DFT-r2SCAN predicts that a complex of a germanium vacancy and a substitutional phosphorus impurity (V_{Ge}–P_{Ge}) in diamond-cubic germanium (defect charge -1, lattice constants taken from experiment) (remark: such values missed their lab check; the ground state's spin is unsure; one k-point can split like atoms by about 0.3 eV) has an initial-state Ge 2p binding-energy shift from the perfect crystal (mean over 2 atoms 4.1 Å from the defect's centre, the highest in value of 3 sorts there) of -0.15 eV, an initial-state Ge 2p binding-energy shift from the perfect crystal (one atom 4.9 Å from the defect's centre) of -0.48 eV, an initial-state Ge 2p binding-energy shift from the perfect crystal (one atom 5.0 Å from the defect's centre) of -0.32 eV, an initial-state Ge 2p binding-energy shift from the perfect crystal (mean over 2 atoms 5.7 Å from the defect's centre) of -0.32 eV and an initial-state Ge 2p binding-energy shift from the perfect crystal (one atom 5.8 Å from the defect's centre) of -0.33 eV. rev-vdW-DF2//r2SCAN+rVV10 gives the reaction In* + 3 F* + 2 C2H6(g) → In vacancy + InF(C2H5)2(g) + 2 HF(g) at a top In atom (originally bonded to 3 O and 3 F) on fluorinated In2O3(111) surface of the bixbyite phase at a F coverage of 3.4 nm⁻² (surface area of 1.78 nm² per cell) (remark: r2SCAN+rVV10 missed its lab check on which materials etch) an overall reaction energy per atom removed of 6.82 eV. r2SCAN+rVV10 predicts that the reaction Zr-O + H2O → Zr-OH + H-O of one molecule with one Zr-O bond in amorphous-phase ZrSiO4 (one bond selected for low ETS, r = 2.07 Å, CN(attacked Zr) = 5 O, CN(leaving O) = 3 Zr, θ(Zr–O–Zr) = 99° and 155° relative to the bond) (remark: a learned potential made the glass; other bonds change too) has a zero-point correction to the energy of the molecule beside the bond before it reacts (relative to the free gas and the empty glass) of 0.14 eV. ωB97M-V/SMD//B3LYP-D4 predicts that the Si–N bond-breaking reaction between H3PO4 and Si(OH)3-N(SiH3)2 (silicon nitride in the cluster approximation) under aqueous conditions (extra explicit waters: 3, etchant: 1 M, mechanism: associative) (remark: this method missed its lab check) has an electronic energy of the reactant complex relative to the separated reactants of -43.9 kJ/mol, an electronic energy of the first transition state relative to the separated reactants (Si-O forms) of -13.5 kJ/mol, an electronic energy of the intermediate relative to the separated reactants (adduct) of -47.1 kJ/mol, an electronic energy of the second transition state relative to the separated reactants (Si-N breaks) of -44.6 kJ/mol and an electronic energy of the product complex relative to the separated reactants of -72.9 kJ/mol. r2SCAN on r2SCAN+rVV10 geometries predicts that a C atom (bonded to H and 2 N, and to W of the surface) of intact adsorbed imidazole on bare W(110) surface (coverage = 0.88/nm2) has a Bader charge of C (ground state) of 0.31 e, a Bader charge of C (with the core hole, counting its charge) of -0.48 e and an adsorbate's gain of Bader electrons with the core hole (which overstates the charge transfer) of 0.77. transition-state theory with Eckart tunneling on PBE0-D3(BJ)//ωB97X-D3(BJ) predicts that the gas-phase reaction Si(CH3)3(NHSi(CH3)3) + Si(OH)(NH2)3 → Si(CH3)3(OSi(NH2)3) + Si(CH3)3(NH2) (second reactant: a molecular model of a silanol on nitride; surface modeled: silicon nitride) (remark: not checked against measurements) has a log10 of the rate constant in cm³ molecule⁻¹ s⁻¹ (100 °C, high-pressure limit) of -29.1, a log10 of the rate constant in cm³ molecule⁻¹ s⁻¹ (200 °C, high-pressure limit) of -26.6, a log10 of the rate constant in cm³ molecule⁻¹ s⁻¹ (300 °C, high-pressure limit) of -25.0 and a log10 of the rate constant in cm³ molecule⁻¹ s⁻¹ (400 °C, high-pressure limit) of -23.9. PBE0-D3(BJ)//ωB97X-D3(BJ) gives the gas-phase dissociative ionization e⁻ + SbHMe2 → SbMe2 + H⁺ + 2 e⁻ (remark: not checked against measurements) a thermochemical threshold energy at 0 K of 16.35 eV. B3LYP-D4/C-PCM gives the aqueous-phase scission of the Si-O linkage by OH⁻ in the Si(CH3)2(OH)-OSi(OH)3 cluster representing an organosilicate low-κ dielectric (extra explicit waters: 3, etchant: 1 M, mechanism: associative) (remark: this method missed its lab check) a Gibbs energy rise at 25 °C (between the two points that set ωB97M-V's barrier) of 96.2 kJ/mol. transition-state theory on ωB97M-V//r2SCAN+rVV10 gives the etch step CF4(g) → CF3 (on 1 O) + F (on 1 Zr) (CF4 breaking its C-F bond) on m-ZrO2(-111), clean surface (surface area of 1.33 nm² per cell) (remark: not checked against measurements) a log10 of the rate of crossing the barrier in s⁻¹ (from the gas at 1 Torr, per free site, 25 °C) of -30.9, a log10 of the rate of crossing the barrier in s⁻¹ (from the gas at 1 Torr, per free site, 250 °C) of -16.7, a log10 of the rate of crossing the barrier in s⁻¹ (from the gas at 1 Torr, per free site, 600 °C) of -8.9, a log10 of the rate constant of crossing the barrier in s⁻¹ (from the adsorbed state, 25 °C) of -26.4, a log10 of the rate constant of crossing the barrier in s⁻¹ (from the adsorbed state, 250 °C) of -9.9 and a log10 of the rate constant of crossing the barrier in s⁻¹ (from the adsorbed state, 600 °C) of -1.1. HSE06 on r2SCAN geometries predicts that a Zn atom (bonded to 3 O and 1 H; to 4 O without the defect; 1.81 Å from the defect) at an O vacancy holding one H (charge +1; as H on metal; the missing O was bonded to 2 In and 2 Zn; nearest metals Zn at 1.8 Å, Zn at 2.0 Å, In at 2.3 Å, In at 2.6 Å and Ga at 3.4 Å) in amorphous In-Ga-Zn oxide (In:Ga:Zn = 2:1:1) (remark: such values missed their lab check; a learned potential made the glass) has a quadrupole coupling C_Q of ⁶⁷Zn of -15.6 MHz. RPBE//rev-vdW-DF2 gives the reaction (CH3)3CN* → CH3C(CH2)(CH3)N* + H* on Al-terminated Al3Ta(110) an activation barrier from the adsorbed reactant of 2.02 eV. rev-vdW-DF2 gives an ordered monolayer of the thiol C12H23F3S (R-SH → RS* + H*, R = 12,12,12-trifluorododecyl, H* on a surface anion) on clean alpha-Al2O3 (0001) (molecular coverage 3.41 nm⁻², 2 per periodic cell) (remark: this kind of calculation missed its lab check; such tilts were far too large) a mean tilt of the tails from the surface normal of 52 degrees. DFT-r2SCAN predicts that the 12 O atoms (those within 4 Å of the defect) at an O vacancy (charge +2; the missing O was bonded to 1 In and 2 Ga; nearest metals Ga at 2.6 Å, In at 2.7 Å, Ga at 2.8 Å, Zn at 3.3 Å and Ga at 3.3 Å) in amorphous In-Ga-Zn oxide (In:Ga:Zn = 2:1:2) (remark: not checked against measurements; a learned potential made the glass; without the cell's charged background, about 0.2 eV higher per unit of positive charge) has a mean initial-state O 1s binding-energy shift (relative to the same atoms without the defect) of 0.07 eV. LC-ωPBE-D3(BJ)/SMD//B3LYP-D4 gives the aqueous cleavage of the Si-Si bond of Si(SiH3)2(OH)-SiH3 (a cluster model of silicon) by F⁻ (4 further explicit waters, etchant at 1 mol/L, associative path) (remark: this method missed its lab check; the change with temperature is unreliable) a log10 of the Eyring rate per bond in s⁻¹ (80 °C, 1 mol/L of etchant) of -1.6. DFT-r2SCAN predicts that Sc-doped wurtzite AlN with Sc on 20.8% of cation sites (fully relaxed, single Al38Sc10N48 SQS, single domain) has a piezoelectric constant d33 of 11.0 pm/V, a piezoelectric constant d31 of -4.2 pm/V, a piezoelectric constant d15 of -2.6 pm/V and a piezoelectric constant d33,f of a clamped film (along c) of 7.24 pm/V. DFT-HSE06 predicts that S on Si's site next to interstitial H in diamond cubic Si in Fd-3m (net spin 0 μB at charge +1 and 1 μB at charge 0) (remark: depends on the cell's size; such values missed their lab check) has a relaxation energy (charge +1, from the geometry of charge 0) of 0.03 eV, a Huang Rhys factor (charge +1, from the geometry of charge 0) of 1.0, an effective phonon energy (charge +1, along the +1/0 configuration coordinate) of 29 meV, a relaxation energy (charge 0, from the geometry of charge +1) of 0.02 eV, a Huang Rhys factor (charge 0, from the geometry of charge +1) of 0.91 and an effective phonon energy (charge 0, along the +1/0 configuration coordinate) of 27 meV.